DFT results

harmonic transition-state theory on optB88-vdW//rev-vdW-DF2 predicts that Si₂H₆* dissociation into SiH₃SiH₂* and H* on Si-terminated NiSi₂(111) with 15.6 preadsorbed Ni atoms per nm² (supercell area of 1.15 nm²) (remark: the same calculation in rev-vdW-DF2 missed its lab check on clean surfaces' barriers; the surface itself rearranges; an adsorbate has partly split) has a lg(k_fwd/s⁻¹) at 200 °C of 7.6, a lg(k_fwd/s⁻¹) at 300 °C of 8.7 and a lg(k_fwd/s⁻¹) at 400 °C of 9.4.
DD-PBE0 on HSE06 geometries predicts that an Ir-for-Zr substitution (IrZr) in monoclinic O₂Zr (charge +3, spin 2, about C1 symmetry, nucleus: Zr with 7 O at 2.04 to 2.26 Å, 3.23 Å from the atom with the most spin) has a spin density integrated over the atom's Voronoi cell of 0.000 electrons.
r²SCAN on HSE06 geometries gives Ca on Al's site next to O on N's site in wurtzite AlN (space group P63mc) (charge +1, spin 1/2, about C1 symmetry, nucleus: Ca with 4 N at 2.16 to 2.86 Å and 1 O at 2.20 Å, part of the defect, 2.22 Å from the atom with the most spin) (remark: the isotropic part lacks core polarization) an a_iso for calcium-43 of -15.3 MHz and an anisotropic ⁴³Ca hyperfine constant b (A∥ = a + 2b) of -7.28 MHz.
r²SCAN on HSE06 geometries predicts that a vacancy–N defect pair (VAl–NO) in theta-Al₂O₃ (charge -2, spin 1, on the Al site with 4 O at a mean 1.77 Å and the O site with 3 Al at a mean 1.83 Å, about Cs symmetry, nucleus: O with 3 Al at 1.76 to 1.85 Å, 2.7 Å from the atom with the most spin, mean of 2 alike) (remark: in a test radical the isotropic part was over 25% off the all-electron value) has an a_iso(¹⁷O) of -5.81 MHz and a ¹⁷O anisotropic HFCC A_aniso (A∥ = A_iso + 2A_aniso) of -2.40 MHz.